First-principles data

compound & symmetry & method & elastic tensor component C11 [GPa] & elastic tensor component C12 [GPa] & elastic tensor component C13 [GPa] & elastic tensor component C22 [GPa] & elastic tensor component C23 [GPa] & elastic tensor component C33 [GPa] \\
\hline
ordered SnSe0.5S1.5 & Pm, #6 & r2SCAN+rVV10 & 27.5 & 11.4 & 11.6 & 128 & 34.4 & 128 \\